formula & space group & case & method & remark & result \\
\hline
BiInCs$_{2}$Br$_{6}$ & Fm$\bar{3}$m, no. 225 & - & B3LYP & - & computed VBM–CBM gap 1.81 eV \\
LiCu$_{2}$Au & I$\bar{4}$m2, no. 119 & - & RPA@r²SCAN & - & formation energy from the elements -0.19 eV/atom \\
TiMgH$_{6}$ & R$\bar{3}$, no. 148 & - & WC & - & formation energy from the elements 0.07 eV/atom \\
Al$_{4}$Rh$_{4}$Ir$_{4}$In$_{3}$Cd & P$\bar{4}$3m, no. 215 & - & SevenNet-0 (machine-learned potential) & - & Voigt–Reuss–Hill shear modulus 20.86 GPa; Hill Young's modulus E$_{H}$ 60.28 GPa; single-crystal elastic constant C11 212.4 GPa; single-crystal elastic constant C12 167.8 GPa; single-crystal elastic constant C44 19.96 GPa; ν (Hill average) 0.445 \\
SnNi$_{7}$ & P$\bar{6}$m2, no. 187 & - & r2SCAN meta-GGA & - & magnetic moment 0.45 μ_B/atom \\
NbTi$_{2}$AlN$_{4}$ & R3m, no. 160 & - & SevenNet-0 (machine-learned potential) & without LO-TO splitting & highest Γ-point phonon frequency 751 cm^-1 \\
Bi$_{2}$AcLi$_{2}$Ag & P$\bar{3}$m1, no. 164 & - & SevenNet-0 (machine-learned potential) & - & single-crystal elastic constant C11 51.35 GPa; single-crystal elastic constant C12 29.01 GPa; single-crystal elastic constant C13 34.75 GPa; single-crystal elastic constant C33 48.82 GPa; single-crystal elastic constant C44 7.15 GPa \\
BiAgBa & P6$_{3}$/mmc, no. 194 & under biaxial strain of +3% in the (11$\bar{2}$0) plane & PBE0 & doubtful: the k-points may have missed a band edge, or a crossing of bands & computed VBM–CBM gap 0.78 eV \\
NiBaTe$_{2}$O$_{8}$ & R$\bar{3}$, no. 148 & - & DFT (PBEsol) & - & maximum local spin moment 1.468 μB; median of the optical transition energies 3.772 eV \\
AgK$_{2}$Cl & Cmcm, no. 63 & - & DFT (PBEsol) & - & formation energy from the elements -0.89 eV/atom \\
CdAgPS$_{4}$ & I$\bar{4}$, no. 82 & - & DFT (PBEsol) & - & formation energy from the elements -0.34 eV/atom \\
NbTaN & P4/nmm, no. 129 & - & HSE06 hybrid DFT & doubtful: it includes the strain energy of another functional's geometry & formation energy from the elements -0.81 eV/atom \\